Computed values

According to rev-vdW-DF2, an ordered monolayer of the silanetriol C11H26O4Si (O-H* + R-Si(OH)3 → O-Si(OH)2R* + H2O, R = 11-hydroxyundecyl) on 4H-SiC(0001), with one OH on each top Si atom (4.88 molecules per nm², 2 per cell) (remark: not checked against measurements; on the hexagonally stacked one of this polytype's two terraces; the silanes aren't cross-linked) has an energy of reaction per attached molecule starting from the unfunctionalised substrate and the gas (negative if downhill) of -0.75 eV and a grafting energy per unit area from the vapour onto the ungrafted surface (negative = favourable) of -3.7 eV/nm².

According to DFT-PBEsol, the band of the W-F stretch of F bonded to W (one mode per cell) at the reacting site after the step WF6 → WF5* + F* on Ru(0001) with 0.25 ML of O in hcp hollows, (2×2) (slab model with a cell area of 1.0 nm²) (remark: not checked against measurements; the product may have lower forms) has an IR intensity per cell from the dynamic dipole normal to the surface of 23 km/mol.

According to LAK ΔSCF on r2SCAN geometries, an O atom (of a hydroxyl; neighbours Zn at 2.01 Å (which has 4 O), Zn at 2.10 Å (5 O), Zn at 2.11 Å (4 O); H at 0.974 Å; 0.97 Å from the defect) at interstitial H (charge -1; as a hydroxyl; nearest metals Zn at 2.4 Å, Zn at 2.4 Å, Zn at 2.6 Å, Zn at 2.8 Å and In at 2.9 Å) in amorphous In-Zn oxide (In:Zn = 1:5) (remark: a learned potential made the glass; it may ionize in a larger cell; metals trap two of the electrons, and in HSE06 such forms are almost never as stable as charge +1; without the cell's charged background, about 0.2 eV higher per unit of positive charge) has an O 1s BE shift vs. mean O BE of the defect-free film of 1.88 eV.

According to DFT (r2SCAN), Zn on Al's site in alpha-Al2O3 in R-3c (net spin 2 μB at charge +1 and 1 μB at charge 0) (remark: the carrier changes its orbital on the way; a real capture probably passes through an excited state; such barriers missed their lab check, and real ones can be far lower) has a classical hole-capture energy barrier from the crossing of the configuration-coordinate curves, initial charge 0 of 0.05 eV and a Marcus barrier for hole capture in charge state 0 of 0.05 eV.

According to DFT (r2SCAN), cleavage fracture on a (111) plane decorated with Mn_Rh substitutional defects in Rh in Fm-3m, #225 (Mn coverage 4.0 atoms nm⁻² or 1 per 4 primitive 1×1 cells, no net cell charge, cleavage through a 2.19 Å interlayer gap) (remark: not checked against measurements; r2SCAN probably overstates the clean faces' magnetism) has a W_sep(with Mn) − W_sep(pure) per Mn atom for rigid cleavage of -0.16 eV, a σ_max of the rigid traction–separation curve of 32.9 GPa and a change in peak cohesive stress (σ_max − σ_max,pure)/σ_max,pure of -4.8 %.

According to DFT-PBEsol, the band of the bend of CH bonded to two C and Ru (mixed with the C-C stretch of CH bonded to two C and Ru; the 4th highest in wavenumber of 6 such; 2 modes per cell) at the reacting site before the step O-Ru(C5H5)(CO)2* + H2O → O-Ru(OH)(CO)2* + CpH (earlier: RuCpEt(CO)2 binds at O-H and loses Et as C2H6) on hydroxylated (101) face of α-cristobalite SiO2 with 4.9 OH nm⁻² present as single silanols (slab model with a cell area of 1.6 nm²) (remark: not checked against measurements) has an IR intensity per cell from the dynamic dipole normal to the surface of 10 km/mol.

At the hybrid DFT (HSE06) level, Ge on Zr's site next to Nb on Zr's site in monoclinic ZrO2 in P21/c (charge 0, spin 1/2, about C1 symmetry, nucleus: O with 3 Zr at 2.10 to 2.22 Å, 2.42 Å from the atom with the most spin) (remark: this charge is never the stable one) shows a smallest-magnitude principal value of the ¹⁷O hyperfine tensor of -30.7 MHz, a ¹⁷O A-tensor eigenvalue of intermediate magnitude of -30.8 MHz, an oxygen-17 hyperfine interaction tensor eigenvalue farthest from zero of -57.7 MHz and a core correction A_1c to the ¹⁷O Fermi-contact hyperfine coupling of 6.89 MHz.

According to PW6B95-D3(BJ)//ωB97X-D3(BJ), Ti(CH3CH(CH3)O)4 + Si2H6 → TiH(CH3CH(CH3)O)3 + CH3CH(CH3)OSiH2SiH3 (gas phase) (remark: not checked against measurements; the saddle lies below the separated products) has a 298 K activation enthalpy for the singlet channel measured from the separated-reactant asymptote of 36.3 kJ mol⁻¹.